CsRbTc2O8 in R-3m | DFT-r2SCAN | density of states effective mass for electrons: 10 m_e | 300 K effective density of conduction-band states N_C: 8e+20 per cm³ | energy offset of the second conduction band from the first: 0.00 eV | hole eff. mass: 7.6 m_e | hole density-of-states effective mass: 14 m_e | effective DOS N_v (T = 300 K): 1.3e+21 per cm³
delafossite CuCoO2 | r2SCAN+U | computed bandgap energy: 1.33 eV
FeTa2S6 in Cm | r2SCAN+rVV10 | distance to the convex hull: 42 meV/atom | cohesive energy of the solid: 5.41 eV/atom | calculated density: 6.13 g/cm3 | formation enthalpy with spin-orbit coupling: -0.950 eV/atom
K3GdP2 in Ibam | r2SCAN+rVV10 | normalized first moment of the occupied P 3p projected density of states about the VBM: -0.89 eV
monoclinic Sc8CoAg2 intermetallic in C2/m | DFT-r2SCAN | magnetic polarization J: 0.044 T | P(E_F): 64 %
monoclinic MgMnV2O6 (magnesium manganese vanadium oxide) in C2/c | r2SCAN+U | magnitude of the Mn quadrupole coupling constant: 16.0 MHz | highest zero-field quadrupole resonance frequency of the Mn nuclei: 4.43 MHz | V_zz(V): -3.47 ×10²¹ V/m² | electric field gradient asymmetry η at the vanadium nucleus: 0.95 | magnitude of the V quadrupole coupling constant: 4.37 MHz | highest zero-field quadrupole resonance frequency of the V nuclei: 0.846 MHz
monoclinic PtPBr2 in Cm | r2SCAN+rVV10 | E_f: -0.46 eV/atom
monoclinic Ag2GeF6 in P21/c | DFT-r2SCAN | average Bader volume of Ag: 19.4 Å^3 | average Bader volume of Ge: 5.4 Å^3 | average Bader volume of F: 13.7 Å^3
triclinic KHfCl14 (potassium hafnium chloride) in P1 | r2SCAN+rVV10 | magnitude of the Hf quadrupole coupling constant: 1726 MHz | highest zero-field quadrupole resonance frequency of the Hf nuclei: 360 MHz
orthorhombic TiNi2B4 (titanium nickel boride) in Immm | DFT-r2SCAN | unscreened plasma energy of the conduction electrons: 3.24 eV | smallest principal value of unscreened ħω_p: 2.76 eV | lowest-energy plasmon: 22.55 eV | negative of the ratio of the real to the imaginary part of the permittivity at 633 nm: 0.15 | solar absorptance α_s (opaque): 45 % | VLT (10 nm film): 24 %
monoclinic BaSrHfZrO6 in P21 | DFT-r2SCAN | computed minimum direct band gap with spin-orbit coupling: 4.18 eV
rhombohedral Mg3Ni5O8 (magnesium nickel oxide) in R-3m | r2SCAN+U | Ni 3d electron count per atom (filled states): 8.2 | normalized first moment of the occupied Ni 3d projected density of states about the VBM: -2.74 eV | O 2p electron count per atom (filled states): 5.4 | normalized first moment of the occupied O 2p projected density of states about the VBM: -3.03 eV